Calculated properties

## SrMg4Ge3 (P4/mmm), neutral Ge vacancy (5-fold site), 32-atom cell
rVV10 results
remark: doubtful: the average over energy may be far from the value at the Fermi level itself, and can even change the other way
density of states N(E) averaged over approximately EF ± 0.4 eV: 0.224 states/eV per atom

## Ba5Al6 (P-6m2)
DFT (PBEsol) results
density of states N(E) averaged over approximately EF ± 0.4 eV: 0.683 states/eV per atom

## Sc6SnSe5 (C2/m)
DFT (PBEsol) results
density of states N(E) averaged over approximately EF ± 0.4 eV: 0.528 states/eV per atom

## AuSn3 (C2), neutral Sn-on-Au antisite, 32-atom cell
HISS results
density of states N(E) averaged over approximately EF ± 0.4 eV: 0.378 states/eV per atom